Computed values

According to HSE, monoclinic BiO$_{6}$Sr$_{2}$Y [C2/m] has a calculated lowest direct bandgap of 3.77 eV, a calculated band gap with SOC of 3.75 eV and a calculated minimum direct band gap with spin-orbit coupling of 3.82 eV.